compound; symmetry; system; functional; result
tin ditelluride; C2/m; Se replacing Te, 1 in 16; HSE03; average DOS within approximately ±0.4 eV of the Fermi level 0.520 states/eV per atom
titanium monosilicide; Cmmm; (100) surface plane, 5.4 Å film; v2-sregTM; average DOS within approximately ±0.2 eV of the Fermi level 0.855 states/eV per atom